Within HSE06 on r2SCAN geometries, the recoil ejection of F from the surface of fluorinated monoclinic ZrO2(-111), with 18.0 F per nm² (kick 25° from the outward normal at a random open azimuth to the F atom, which has 1 F-Zr bond to the surface and is outermost, 1.33 nm² cell at 0 K) (remark: not checked against measurements) is found to have a ΔE for removal of neutral F to infinity (all atoms frozen) of 6.37 eV.
Within DFT-LDA, a 4-layer GaSe slab in the AbbA/BccB/CbbC/BccB stacking order (stacking order: bottom → top, anions: uppercase) (remark: not checked against measurements) is found to have a lattice constant a (taken from the isolated layer and kept fixed) of 3.706 Å, a change in electrostatic potential from the bottom vacuum to the top vacuum of -30.5 mV and a 2D sheet polarization normal to the plane (positive toward the top) of -0.270 pC/m.
O2* → 2 O* over amidinate-covered Ru(0001) at a Me-amd density of 3.1 nm⁻² (1.59 nm² cell, Me-amd: N,N'-dimethylacetamidinate) was studied in rev-vdW-DF2 (remark: this method missed its lab check on clean surfaces' barriers), where its forward barrier E_a,fwd, referenced to the adsorbed reactant equals 0.05 eV and its reverse activation barrier from the separately adsorbed products equals 3.51 eV.
a single Zr adatom on Cu(111) was studied in RPBE (remark: the same calculation in r2SCAN+rVV10 missed its lab check on barriers; functionals disagree on its spin), where its lowest-barrier direction's hop activation energy equals 0.024 eV.
Within HSE06 hybrid DFT, S on O's site next to interstitial Cu in monoclinic HfO2 (P21/c) (charge +2, spin 1/2, on the O site with 3 Hf at a mean 2.08 Å, about C1 symmetry, nucleus: Hf with 7 O at 2.06 to 2.21 Å and 1 Cu at 2.61 Å, 2.61 Å from the atom with the most spin) (remark: hardly checked against measurements for such a metal; the isotropic part lacks core polarization) is found to have a ¹⁷⁷Hf principal hyperfine coupling constant (smallest in magnitude) of -4.26 MHz, a principal component of A(¹⁷⁷Hf) with the second-largest magnitude of -4.59 MHz and a largest-magnitude principal value of the ¹⁷⁷Hf hyperfine tensor of -5.16 MHz.
Within r2SCAN (VASP), Ti substituting for B at the (111) coherent twin boundary in cubic boron monoarsenide (F-43m, No. 216) (rotation-type twin, net charge +1, vs. the equivalent bulk site on whichever side of the polar fault is lower in energy) (remark: not checked against measurements; uncertain by about 0.005 eV from the potential step across the fault) is found to have a relative energy of the site in a hexagonally stacked layer 1.1 Å from the fault centre towards the anion-terminated face of 0.139 eV, a relative energy of the site with local cubic stacking 1.7 Å from the fault midplane on the cation-face side of -0.282 eV, a relative defect energy ΔE at a cubic (k) site 3.8 Å from the fault mid-plane towards the anion-polar face of 0.052 eV, a relative energy of the site with local cubic stacking 4.5 Å from the fault midplane on the cation-face side of 0.043 eV and a relative defect energy ΔE at a cubic (k) site 6.6 Å from the fault mid-plane towards the anion-polar face of 0.001 eV.
An N atom (bonded to 2 C and Sn, and to Ga of the surface; one of 2 alike) of intact adsorbed Sn(NMe2)4 on bare GaN(10-10) (coverage 1.01 per nm²) was studied in r2SCAN on r2SCAN+rVV10 geometries, where its initial-state Bader charge of N (no core hole) equals -1.26 e, its final-state partial charge on N from Bader analysis, including the charge of the core hole equals -1.20 e, its core-hole-induced increase in the adsorbate's Bader electron count (overestimates CT) equals 0.29 and its max–min spread in initial-state N 1s chemical shifts among like atoms equals 0.19 eV.
Within HSE06-D3(BJ)//r2SCAN+rVV10, the etch step CHF3(g) → CF2 (near the surface, with no covalent bond to it) + F (on 1 C) + H (on 1 C) (CHF3 breaking its C-F bond) on bare diamond(100), with symmetric dimers (2×1) (1.01 nm² cell) (remark: not checked against measurements; r2SCAN+rVV10's magnetism here may be an artefact) is found to have a reactant adsorption energy (negative if bound) of -0.18 eV and a reaction energy from separated reactants to product of -0.69 eV.
Within PBEsol ΔSCF on r2SCAN+rVV10 geometries, a surface O atom (bonded to H and 2 Al, and to Ga of the adsorbate; donating 2 H bonds to O; 0.2 Å above the adsorbate-free surface's top heavy atom; one of 2 alike) beside reacted Ga2Cl6 (split into 2 × Cl3Ga (on O)) on (0001)-oriented α-Al2O3 with its surface hydroxylated to 15.3 bridging OH per nm² (at a coverage of 0.73/nm²) (remark: its lab check passed, but had no case like this; other products may be lower) is found to have a BE(O 1s) relative to E_vac of the surface prior to adsorption (single-line experimental calibration) of 536.43 eV and an O 1s chemical shift referenced to the substrate's own O 1s line of 2.09 eV.
Within r2SCAN+rVV10, the ligand transfer F* + Sn(acac)2 → acac* + SnF(acac), which hands acac to a top Sc atom (originally bonded to 5 F) on ScF3(100) at its fivefold site (1.62 nm² supercell) (remark: this method missed its lab check on barriers; a higher saddle may lie on the way; a lower path may exist; the saddle covers only a later part of the step; the saddle covers only part of the step) is found to have a reverse barrier from the adsorbed products of 0.36 eV.
substitutional nitrogen (N_O) near the interface in an amorphous HfO2-on-InGaZn4O7 stack, both layers amorphous (0.8 Å into the amorphous InGaZn4O7 from interface 2, at a site bonded to 1 Hf + 1 In + 2 Zn, Fermi level at the VBM of amorphous InGaZn4O7, against N2 molecules and O2 molecules) was studied in HISS (remark: one site in one model; includes a wider rearrangement of the stack; not checked against measurements), where its defect formation energy in charge state +5 equals -7.84 eV and its defect formation energy in charge state +1 equals 2.11 eV.
rutile TiO2–GeO2 with (101) superlattice ordering (1/3 cation-layer period, stress-free, P21/c symmetry, axes of the parent rutile cell) was studied in DFT-LDA (remark: not checked against measurements), where its unit-cell dimension a equals 4.413 Å, its length of lattice vector b equals 4.415 Å, its c-axis length equals 2.898 Å, its volume per f.u. equals 28.23 Å³ and its maximum deviation of the cell angles from 90° equals 0.2 degrees.
Within r2SCAN meta-GGA, C on Si's site next to Ti on Si's site in β-Si3N4 (P63/m) (net spin 0 μB at charge -2 and 1 μB at charge -3, in a metastable form at charge -2) (remark: it has rearranged away from the named sites; such values missed their lab check) is found to have an emission linewidth at 0 K for hole capture by the -3 charge state of 0.53 eV.
cobalt interstitial in amorphous SnO2 (lowest-energy site per supercell, averaged over supercells) was studied in r2SCAN+rVV10 on r2SCAN geometries (remark: not checked against measurements; a learned potential made the glass), where its (+2/+3) CTL above the VBM equals 0.51 eV.
Within LAK on r2SCAN geometries, InSb (F-43m) with Si replacing 3.12% of the In atoms (4.5×10²⁰ cm⁻³) (ordered neutral dopants, r2SCAN+rVV10 lattice parameters of the pristine host, spin-orbit coupling neglected) (remark: not checked against measurements; the sampled k-points may miss some valleys) is found to have a Fermi energy measured from the bottom of the conduction band in the dopant-free host with as many added electrons and a uniform neutralizing background of 0.859 eV.
Within RPBE + harmonic transition-state theory on rescaled rev-vdW-DF2 geometries and vibrations, F diffusion into the Si-terminated IrSi(011) surface (axis convention b < a < c, θ(F) = 1.3 nm⁻², hop from the preferred site 0–2.15 Å deep to the preferred site 2.15–4.3 Å deep) (remark: not checked against measurements; a host atom moved far off its site; a whole plane shifted sideways, so it may depend on the slab's size) is found to have a base-10 logarithm of the rate constant in s⁻¹ at 200 °C of 2.6, a base-10 logarithm of the rate constant in s⁻¹ at 300 °C of 4.3 and a base-10 logarithm of the rate constant in s⁻¹ at 400 °C of 5.5.
Within r2SCAN meta-GGA, an In atom (bonded to 6 O; 3.40 Å from the defect) at interstitial H (charge -1; as a hydroxyl; nearest metals Zn at 2.4 Å, In at 2.6 Å, In at 2.7 Å, Ga at 2.9 Å and Zn at 2.9 Å) in amorphous indium gallium zinc oxide with an atomic ratio of In:Ga:Zn = 1:1:2 (remark: not checked against measurements; a learned potential made the glass; it may ionize in a larger cell; metals trap two of the electrons, and in HSE06 such forms are almost never as stable as charge +1; includes a lasting rearrangement of the glass; without the cell's charged background, about 0.2 eV higher per unit of positive charge; with the core hole its sign may differ) is found to have an In 1s BE shift (initial state only) vs. mean In BE of the defect-free film of 0.02 eV and an initial-state indium 1s core-electron binding energy minus that of the same atom without the defect of -0.14 eV.
A Ge atom (bonded to 3 O at 1.86 to 1.92 Å; 0.0 Å from the defect's centre; 3.4 Å into the amorphous GeO2 from the interface) at a Ge dangling bond (backed by three O) (charge -1; 3.4 Å into the amorphous GeO2 from the interface) in a stack of Ge(001) with an overlayer of GeO2 was studied in r2SCAN ΔSCF on HSE06 geometries (remark: atoms' shifts narrowly missed their lab check; one small model of the interface; includes this model's interface dipole), where its Ge 2p core-level shift relative to the mean binding energy inside defect-free Ge equals -0.43 eV.
polar orthorhombic (Pca21) Hf0.5Zr0.5O2 with La on 9.38% of the cation sites and V on 9.38% of the cation sites (mechanically free, single Hf13Zr13La3V3O64 SQS, monodomain, long axis as 1, polarization as 3, sign of P taken from the fluorite reference) was studied in r2SCAN meta-GGA (remark: not checked against measurements; the polar phase is strongly distorted), where its elastic modulus C11 equals 140 GPa, its elastic modulus C22 equals 269 GPa, its elastic modulus C33 equals 276 GPa, its elastic modulus C23 equals 81 GPa, its elastic modulus C13 equals 17 GPa and its elastic modulus C12 equals 43 GPa.
a near-interface H_i at the GaN(0001)/pseudomorphic Al0.5Ga0.5N interface (interface 1 (Ga-polar (0001) GaN vs Al0.5Ga0.5N), 6.3 Å into Al0.5Ga0.5N, nearest neighbours 1 Ga + 1 N for charge +1, 2 Al + 1 Ga for charge -1) was studied in HSE06 hybrid DFT (remark: one site in one model; its depth differs with its charge), where its total spin magnetization in charge state -1 equals 0.00 μ_B, its d_min of the H atom (bond to Al, q = -1) equals 1.768 Å and its IAO partial charge on H (charge state -1) equals -0.29 e.
the reaction Ni(CH2CHCH2)(Cp)* → Ni(cyclo[CCHCHCHCH])(CH2CHCH2)* + H* on Ni/Si-terminated NiSi(111) precovered with 2.6 N(CH3)2 per nm² (supercell area of 1.16 nm²) was studied in rev-vdW-DF2 (remark: this method missed its lab check on clean surfaces' barriers; the barrier may be too high, as the path starts above the reactants' lowest state; the layer rearranges into a higher form than its reference, and a lower one may exist; it binds differently on the clean surface), where its E_TS(covered) − E_TS(clean), both relative to the gas phase equals 0.68 eV.
InSb (F-43m) with Hg replacing 3.12% of the In atoms (4.5×10²⁰ cm⁻³) (ordered neutral dopants, r2SCAN+rVV10 lattice parameters of the pristine host, spin-orbit coupling neglected) was studied in TASK on r2SCAN geometries (remark: the same calculation in HSE06 missed its lab check), where its theoretical change in E_g on adding as many holes to the undoped host in jellium equals 0.003 eV, its optical gap widening in a charged cell of the undoped host with as many holes and a uniform negative background equals 0.410 eV, its hole optical effective mass (undoped host, same hole concentration, jellium background) equals 0.364 m_0 and its unscreened free-carrier plasma energy of the dopant-free host under p-type jellium doping to the same carrier concentration equals 1.31 eV.
Interstitial ruthenium in wurtzite aluminium nitride (P63mc, No. 186) (defects of charge +2, no scattering by free electrons or holes, mean over crystal directions) was studied in HSE06 (partly with r2SCAN force constants) + T-matrix and Boltzmann transport (remark: the same calculation in r2SCAN missed its lab check on dopants that give free carriers; the defect's scattering is probably a little low), where its defect concentration n_d that lowers κ_L by 10% at 300 K equals 3.6e+18 cm⁻³ and its defect concentration n_d that lowers κ_L by 50% at 300 K equals 4.4e+19 cm⁻³.
The carbon-aluminum pair (C(Si)–Al(Si)) in 4H-carborundum (4H polytype, charge 0, spin 1/2, on the quasi-cubic site of Si and the quasi-cubic site of Si, about C1 symmetry, nucleus: Si with 4 C at 1.86 to 1.94 Å, 1.94 Å from the atom with the most spin) was studied in r2SCAN on HSE06 geometries, where its spin density integrated over the atom's Voronoi cell equals 0.001 electrons.